formula; system; theory; remark; IAO atomic charge of aluminum in the electronic ground state [e]
a-Al₂O₃ on a-InGaZnO₄; "Al atom (bonded to 4 O at 1.69 to 1.82 Å; 2.8 Å from the defect's centre; 4.0 Å into the amorphous Al2O3 from the interface) at an O vacancy with added N (charge +4; spin moment 1 μB; 1.5 Å into the amorphous Al2O3 from the interface) in a stack"; DFT-HSE06; "one small model of the interface; includes a wider rearrangement of the stack; an unsure alignment; atoms move off their sites"; 1.36
commensurately strained Al₀.₂₅Ga₀.₇₅N on (0001) GaN; "Al atom (bonded to 3 N at 1.81 to 1.82 Å; 2.4 Å from the defect's centre; 0.8 Å into the Al0.25Ga0.75N from the interface at the N face (000-1) of GaN) at an N vacancy (charge +3; 1.6 Å into the Al0.25Ga0.75N from the interface at the N face (000-1) of GaN) in a stack"; DFT-HSE06; "one small model of the interface; the alloy is an ordered stand-in"; 1.12
Al2O3 on GaN(0001); "Al atom (bonded to 1 H at 1.61 Å and 3 O at 1.71 to 1.80 Å; bonded to the added H; 4.3 Å into the amorphous Al2O3 from the interface at the Ga face (0001) of GaN) at interstitial H (charge -1; 3.3 Å into the amorphous Al2O3 from the interface at the Ga face (0001) of GaN) in a stack"; DFT-HSE06; "one small model of the interface; the glass has partly ordered; includes a wider rearrangement of the stack"; 1.31